Calculated properties

At the RPBE//r²SCAN+rVV10 level, the reaction Hf* + F* + HBr(g) → HfBr* + HF(g) at the added Hf atom (originally bonded to 6 F) on HfF4(100) with an extra HfF4 formula unit (1.52 nm² supercell) (remark: not checked against measurements) shows a reaction energy of the ligand's uptake of 0.37 eV.
According to rev-vdW-DF2//r²SCAN+rVV10, the reaction Al(NMe2)* + F* + HNMe2(g) → Al(NMe2)2* + HF(g) at a top Al atom (originally bonded to 3 F and 3 O) on fluorinated α-Al2O3(0001), θ(F) = 10.2 nm⁻² (rebuilt surface structure, A_cell = 1.37 nm²) (remark: not checked against measurements; the starting site has a lower form; the surface has many rebuilt forms, and lower ones may exist) has a reaction energy of the ligand's uptake of 0.51 eV.
According to r²SCAN+rVV10, the reaction HfBr2* + F* + SiBr4(g) → HfBr3* + SiFBr3(g) at a top Hf atom (originally bonded to 5 F and 1 O) on a-HfO2 with an areal fluorine density of 6.7×10¹⁴ cm⁻² (1.19 nm² supercell) (remark: not checked against measurements; a state may be metastable; one patch of a glass that a learned potential made; the surface is metastable, as it has a lower form) has a reaction energy of the ligand's uptake of -0.25 eV.
At the r²SCAN+rVV10 level, the reaction AlH* + F* + H2(g) → AlH2* + HF(g) at a top Al atom (originally bonded to 5 F) on five-coordinate site of α-AlF3(01-12) (1.92 nm² supercell) (remark: not checked against measurements; a state may be metastable) shows a reaction energy of the ligand's uptake of 2.35 eV.